| Formula | System | Functional | Remark | Result |
|---|---|---|---|---|
| clean Cu(110) | reaction Ru(tmm)(CO)3 → Ru(tmm)(CO)2* + CO* (Ru(tmm)(CO)3 = tricarbonyl(trimethylenemethane)ruthenium), 1.08 nm² supercell | r2SCAN+rVV10 | - | Bader net atomic charge of the reacting Ru at the saddle point 0.47 e; Bader net atomic charge of the reacting C at the saddle point 0.81 e |
| bare Ru(0001) | reaction [C6H17N2Si]* + HfCp2Me2 → Me* + [C6H17N2Si]Hf(C5H5)2Me* (HfCp2Me2 = bis(cyclopentadienyl)dimethylhafnium) at a full inhibitor layer of bis(dimethylamino)dimethylsilane (bound by SiMe2(NMe2)2 → SiC6H17N2* + ½ H2; 1.9 per nm²), 1.57 nm² cell | r2SCAN+rVV10 | an unconfirmed saddle | Bader net atomic charge of the reacting Ru at the saddle point 0.02 e; Bader net atomic charge of the reacting N at the saddle point -1.42 e; Bader net atomic charge of the reacting Hf at the saddle point 2.15 e; Bader net atomic charge of the reacting C at the saddle point -0.41 e |